La$_{6}$IrRhO$_{14}$ [C2/m, no. 12] / DFT (r2SCAN) / density of states within about 0.4 eV of the Fermi energy: 0.228 states/eV per atom / electron spin polarization in an energy window around E$_{F}$: -68.99 % / maximum local spin moment: 1.232 μB
HgBiAs [P3m1, no. 156] / DFT-PBEsol / density of states within about 0.4 eV of the Fermi energy: 0.326 states/eV per atom
Sc$_{4}$InC$_{2}$S [P$\bar{6}$m2, no. 187], zinc-on-indium substitution, sublattice concentration 1/4 / r2SCAN+SOC / density of states within about 0.4 eV of the Fermi energy: 0.312 states/eV per atom
Mg$_{4}$In$_{2}$N [I4$_{1}$/amd, no. 141], neutral nitrogen vacancy, 28 atoms/cell / DFT (r2SCAN) / density of states within about 0.4 eV of the Fermi energy: 0.229 states/eV per atom
Nb$_{4}$RhPt$_{3}$ [P4/mmm, no. 123], titanium-on-niobium substitution (next to 4 Nb and 8 Pt), sublattice concentration 1/16 / hybrid DFT (HSE06) / density of states within about 0.4 eV of the Fermi energy: 0.520 states/eV per atom
ScZr5Ru4 [P4/mmm], Hf substituting for Zr (site 3 of 3), 1 in 20 / DFT (r2SCAN) / density of states within about 0.4 eV of the Fermi energy: 0.710 states/eV per atom
LiNbO3-type LiReO$_{3}$, neutral rhenium vacancy, 40 atoms/cell / DFT (r2SCAN) / density of states within about 0.4 eV of the Fermi energy: 0.323 states/eV per atom
TaCo$_{2}$Cu [P4/mmm, no. 123], zirconium-on-tantalum substitution, sublattice concentration 1/8 / DFT (r2SCAN) (remark: doubtful: the average over energy may be far from the value at the Fermi level itself, and can even change the other way) / density of states within about 0.4 eV of the Fermi energy: 0.393 states/eV per atom
MgRuCoGe [F$\bar{4}$3m, no. 216], neutral germanium antisite on the ruthenium site, 32 atoms/cell / vdW-DF3-opt2 / density of states within about 0.4 eV of the Fermi energy: 0.452 states/eV per atom
TiZrCN [R3m, no. 160], selenium-on-nitrogen substitution, sublattice concentration 1/7 / optB86b-vdW / density of states within about 0.4 eV of the Fermi energy: 0.328 states/eV per atom
Y2ZnSb4 [P-4m2], neutral Sb vacancy (site 2 of 3), 28-atom cell / HISS / density of states within about 0.4 eV of the Fermi energy: 0.262 states/eV per atom
La$_{2}$Ag$_{2}$Al$_{3}$ [C2/m, no. 12] / r2SCAN+rVV10 / density of states within about 0.4 eV of the Fermi energy: 0.584 states/eV per atom